DFT results

[Stillinger-Weber (force field)] Cd5HgS6 (No. 8), (001) in-plane biaxial strain of +0.5%: strain energy per atom = 0.515 meV atom⁻¹, average in-plane stress (tensile positive) = 0.663 GPa
[PET-OMat-S (machine-learned potential)] double perovskite Ca2O6SiTi, ε_[001] = +2.4%, uniaxial: strain energy per atom = 4.565 meV atom⁻¹, σ_uniaxial (tensile > 0) = 5.621 GPa
[MACE-MPA-0 (machine-learned potential)] CoScSi (No. 62), -2.25% strain along the [100] axis, no transverse cell relaxation: strain energy per atom = 5.515 meV atom⁻¹, σ_uniaxial (tensile > 0) = -5.488 GPa
[AM05] ordered BaZr0.5Ti0.5O3 (No. 225), ε_[110] = -0.5%, uniaxial: strain energy per atom = 0.285 meV atom⁻¹, σ_uniaxial (tensile > 0) = -1.336 GPa
[PBE] BaSr2Ti2SnO9 (P3m1), +3% biaxial strain in the (11-20) plane: strain energy per atom = 16.30 meV atom⁻¹, average in-plane stress (tensile positive) = 6.287 GPa
[PBEsol] B1 HNa, (001) in-plane biaxial strain of -0.75%: strain energy per atom = 0.305 meV atom⁻¹, average in-plane stress (tensile positive) = -0.432 GPa
[PBE] ordered Sn0.25Ge0.25Si0.5O2 (No. 5), (100) in-plane biaxial strain of -1.2%: strain energy per atom = 0.924 meV atom⁻¹, average in-plane stress (tensile positive) = -0.480 GPa
[r2SCAN] CuGaO8W2 (No. 3), ε_[001] = -2.4%, uniaxial: strain energy per atom = 4.477 meV atom⁻¹, σ_uniaxial (tensile > 0) = -5.560 GPa
[rigid-ion Morse (force field)] ZrGeSi2O8 (P2/m), -1% biaxial strain in the (100) plane: strain energy per atom = 2.790 meV atom⁻¹, average in-plane stress (tensile positive) = -4.682 GPa
[MEAM (force field)] Co3Cu4 (No. 166), (0001) in-plane biaxial strain of +3%: strain energy per atom = 16.64 meV atom⁻¹, average in-plane stress (tensile positive) = 7.113 GPa
[PBEsol] AuRbSe (No. 63), +3% shear deformation between [001] and [010] (remark: doubtful: it relaxed to a cell whose proportions differ from the given one's by over 8%): strain energy per atom = 1.467 meV atom⁻¹, σ_shear = 0.496 GPa
[MACE-MPA-0 (machine-learned potential)] Au4Pd (No. 12), (010) in-plane biaxial strain of -3%: strain energy per atom = 12.91 meV atom⁻¹, average in-plane stress (tensile positive) = -3.674 GPa
[PET-OMat-S+D3(BJ) (machine-learned potential)] ordered Hf0.5Zr0.5O2 (No. 115), ε_[110] = -1.6%, uniaxial: strain energy per atom = 3.871 meV atom⁻¹, σ_uniaxial (tensile > 0) = -6.910 GPa
[Tersoff (force field)] 3C-CSi, ε_[001] = -2.4%, uniaxial: strain energy per atom = 6.688 meV atom⁻¹, σ_uniaxial (tensile > 0) = -9.304 GPa
[PET-OMat-S (machine-learned potential)] O2SZn3 (No. 36), (001) in-plane biaxial strain of +1.5%: strain energy per atom = 3.713 meV atom⁻¹, average in-plane stress (tensile positive) = 2.625 GPa
[PBEsol] ferroelectric LiNbO3 (No. 161), +1.6% strain along the [0001] axis, no transverse cell relaxation: strain energy per atom = 1.625 meV atom⁻¹, σ_uniaxial (tensile > 0) = 3.672 GPa